Simulation summary

CdMnTe2 (space group P-4m2, no. 115) | LDA+U | largest spin moment on one atom: 4.437 μB
ordered Cd0.5Hg0.5Te (space group P3m1, no. 156) | PBEsol | lattice constant a: 4.586 Å | lattice constant c: 7.516 Å | density: 6.892 g/cm³ | mean distance to the nearest neighbour: 2.809 Å